* TeSeO6 in #34: r²SCAN+D3(BJ) mean electron mass 0.43 electron masses
* Ba2ZrS2Se2 in #139: r2SCAN (remark: doubtful) mean electron mass 0.29 electron masses
* AuInS2 in #166: AK13 mean electron mass 0.27 electron masses
* CdMn2TiO6 in R3: OFR2 (remark: doubtful) mean electron mass 2.94 electron masses